- Hf on Si's site near the interface of pseudomorphic Si0.75Ge0.25 on Si(001), 2.0 Å into the Si from interface 1, Si coordination 4: HISS (remark: one site in one model; shallow levels aren't counted) stable charge state across the Si0.75Ge0.25 band gap 0.00 e
- a single Al adatom on monolayer WSe2 under 1.5% of biaxial tension: HSE06//r²SCAN+rVV10 (remark: the same calculation in r2SCAN+rVV10 missed its lab check on barriers; the program warned about an electronic state; may depend on the cell and k-mesh) hopping barrier along the easiest diffusion direction 0.227 eV
- the aqueous equilibrium [Co(H2O)6]²⁺ + C9H6NO⁻ ⇌ [Co(C9H6NO)(H2O)4]⁺ + 2 H2O, ligand, in any protonation state: 8-hydroxyquinolinate: r²SCAN-D4/SMD//B3LYP-D4 with no outer waters (remark: the same calculation in ωB97M-V/SMD missed its lab check; the method's mean absolute error on like measurements is 10.1 log units) binding constant expressed as log10 K at 25 °C 17.5
- monoclinic zirconium oxide, Zr-site Tc, spin magnetic moments of 0 and 1 μB in charge states +3 and +2, respectively: HISS (remark: such values missed their lab check) emission FWHM at 0 K for electron capture in charge state +3 0.56 eV